Calculated properties

We ran ωB97M-V/SMD//B3LYP-D4 on the aqueous cleavage of the Si-O bond of Si(C(CH3)3)(OH)2-OSiH3 (a cluster model of a low-k film or a silane's monolayer) by F⁻ (3 further explicit waters, etchant at 1 mol/L, associative path) (remark: this method missed its lab check) and found that its Gibbs energy barrier at 25 °C (largest rise from the reactants or any minimum reached first) is 83.3 kJ/mol, its log10 of the Eyring rate per bond in s⁻¹ (25 °C, 1 mol/L of etchant) is -1.8 and its log10 of the second-order Eyring rate constant per bond in L mol⁻¹ s⁻¹ (25 °C, dilute limit) is -1.8. We ran PBE0-D3(BJ)/SMD//B3LYP-D4 on hydrolytic cleavage of the silicon–carbon bond of the low-k organosilicate model compound Si(OH)3-CH3 by H3O⁺ in aqueous acid (3 further explicit waters, etchant at 1 mol/L, dissociative path) (remark: this method missed its lab check; probably too high, as the hydronium must stay beside the bond) and found that its Gibbs energy barrier at 25 °C (largest rise from the reactants or any minimum reached first) is 168.1 kJ/mol and its log10 of the Eyring rate per bond in s⁻¹ (25 °C, 1 mol/L of etchant) is -16.7. We ran PBE0-D3(BJ)/SMD//B3LYP-D4 on HF-induced Si–Si bond breaking in water at a SiF2-Si edge position of the H-passivated Si10 cage mimicking Si(100) (3 further explicit waters, etchant at 1 mol/L, associative path) (remark: this method missed its lab check; B3LYP-D4 and ωB97M-V disagree, so the saddle may be misplaced) and found that its Gibbs energy barrier at 25 °C (largest rise from the reactants or any minimum reached first) is 66.5 kJ/mol and its log10 of the Eyring rate per bond in s⁻¹ (25 °C, 1 mol/L of etchant) is 1.1. When the aqueous cleavage of the Si-Si bond of Si(OH)3-SiH3 (a cluster model of silicon) by water (helped by NH3) (3 further explicit waters, etchant at 1 mol/L, associative path) is calculated with ωB97M-V/SMD//B3LYP-D4 (remark: this method missed its lab check), the Gibbs energy barrier at 25 °C (largest rise from the reactants or any minimum reached first) is 63.0 kJ/mol, the log10 of the Eyring rate per bond in s⁻¹ (25 °C, 1 mol/L of etchant) is 1.8 and the log10 of the second-order Eyring rate constant per bond in L mol⁻¹ s⁻¹ (25 °C, dilute limit) is 1.8. When ethylenediamine-mediated aqueous Si–N bond hydrolysis in the Si(OH)3-NHSiH3 cluster model of SiN_x (3 further explicit waters, etchant at 1 mol/L, an alternative to the lowest path found, associative path) is calculated with PBE0-D3(BJ)/SMD//B3LYP-D4 (remark: this method missed its lab check; ωB97M-V's Si-N barriers are far below those from measured etch rates), the Gibbs energy barrier at 25 °C (largest rise from the reactants or any minimum reached first) is 68.7 kJ/mol. We ran ωB97M-V/SMD//B3LYP-D4 on the aqueous cleavage of the Ge-H bond of GeH(GeH3)2-H (a cluster model of germanium) by F⁻ (1 further explicit water, etchant at 1 mol/L, direct path with no adduct) (remark: this method missed its lab check; with so few waters the separated reactants lie too high, so the etchant seems too reactive; ωB97M-V's barriers for Ge and SiGe are far above those from measured etch rates) and found that its Gibbs energy barrier at 25 °C (largest rise from the reactants or any minimum reached first) is 149.4 kJ/mol, its log10 of the Eyring rate per bond in s⁻¹ (25 °C, 1 mol/L of etchant) is -13.4 and its log10 of the second-order Eyring rate constant per bond in L mol⁻¹ s⁻¹ (25 °C, dilute limit) is -13.4. When the aqueous cleavage of the Si-O bond of Si(CH3)(OH)2-OSiH3 (a cluster model of a low-k organosilicate) by HF with acetic acid (3 further explicit waters, etchant at 1 mol/L, its parts already together, an alternative to the lowest path found, associative path) is calculated with ωB97M-V/C-PCM//B3LYP-D4 (remark: this method missed its lab check), the Gibbs energy barrier at 25 °C (largest rise from the reactants or any minimum reached first) is 67.1 kJ/mol. When the oxidation of the Si–Ge linkage in the SiGe model compound SiH(GeH3)(OH)–GeH3 with AcOOH in H2O (3 further explicit waters, etchant at 1 mol/L, multistep oxidation) is calculated with ωB97M-V/C-PCM//B3LYP-D4 (remark: this method missed its lab check; ωB97M-V's barriers for Ge and SiGe are far above those from measured etch rates), the Gibbs energy barrier at 25 °C (largest rise from the reactants or any minimum reached first) is 85.5 kJ/mol and the log10 of the Eyring rate per bond in s⁻¹ (25 °C, 1 mol/L of etchant) is -2.2. When the aqueous cleavage of the Si-N bond of Si(NH2)F2-NH2 (a cluster model of silicon nitride) by H3PO4 (3 further explicit waters, etchant at 1 mol/L, associative path) is calculated with r2SCAN-D4/SMD//B3LYP-D4 (remark: this method missed its lab check; ωB97M-V's Si-N barriers are far below those from measured etch rates), the Gibbs energy barrier at 25 °C (largest rise from the reactants or any minimum reached first) is 56.5 kJ/mol and the log10 of the Eyring rate per bond in s⁻¹ (25 °C, 1 mol/L of etchant) is 2.9. When the aqueous oxidation of the Ge-Sn bond of GeH3-SnH3 (a cluster model of GeSn) by peracetic acid (3 further explicit waters, etchant at 1 mol/L, one-step oxidation) is calculated with r2SCAN-D4/SMD//B3LYP-D4 (remark: this method missed its lab check; B3LYP-D4 and ωB97M-V disagree, so the saddle may be misplaced), the Gibbs energy barrier at 25 °C (largest rise from the reactants or any minimum reached first) is 80.6 kJ/mol and the log10 of the Eyring rate per bond in s⁻¹ (25 °C, 1 mol/L of etchant) is -1.3. When the Si–O bond-breaking reaction of water with Si(OH)F2-OSiH3 (a cluster mimicking SiO2) promoted by H2PO4⁻(aq) (3 further explicit waters, etchant at 1 mol/L, an alternative to the lowest path found, associative path) is calculated with LC-ωPBE-D3(BJ)/SMD//B3LYP-D4 (remark: this method missed its lab check), the Gibbs energy barrier at 25 °C (largest rise from the reactants or any minimum reached first) is 41.1 kJ/mol. When Si–N bond scission by NH4⁺/HF2⁻ in water for the Si(NH2)3-N(SiH3)2 cluster model of silicon nitride (3 further explicit waters, etchant at 1 mol/L, its parts already together, associative path) is calculated with r2SCAN-D4/SMD//B3LYP-D4 (remark: this method missed its lab check; probably overstates the barrier, as another protonated group would leave first; a lower path may exist; ωB97M-V's Si-N barriers are far below those from measured etch rates), the Gibbs energy barrier at 25 °C (largest rise from the reactants or any minimum reached first, even off the path) is 95.0 kJ/mol and the log10 of the Eyring rate per bond in s⁻¹ (25 °C, 1 mol/L of preassociated etchant) is -3.8.